Computed values

crystal  symmetry  system  method  remark  electronic DOS in a window of about ±0.4 eV centered on the Fermi energy [states/eV per atom]
GeSi2C2Sn  P3m1  -  PBE  -  0.124
SiSn  P3m1  Ga(Si) defect (next to 1 Si and 3 Sn), 1 in 12  PBEsol  -  0.165
AuCu2AsS4  P-42m  P(As) defect, 1 in 4  PBEsol  doubtful  0.386
TiP (titanium(III) phosphide)  Fm-3m  V(P)^0 defect, 32-atom cell  PBEsol  -  0.630
GeSi5C5Sn  P3m1  Al(Si) defect (site 1 of 5), 1 in 20  LDA  -  0.098
HfMoC2  P-3m1  Zr(Hf) defect, 1 in 9  r2SCAN  -  0.338
Si3Ge2Sn  P3m1  neutral Sn vacancy, 24-atom cell  LDA  -  0.268
W3TaS7Se  P3m1  P substituting for S (site 5 of 7), 4.76% P  GFN1-xTB (tight binding)  -  0.301
TaMoN2  P3m1  -  PBE  -  0.327
TaNbVN3  P3m1  Na(Ta) defect, 1 in 4  PBEsol  -  0.353
VSiC2  P3m1  -  r2SCAN  -  0.383
BaTaO3  Pm-3m  -  PBEsol  -  0.227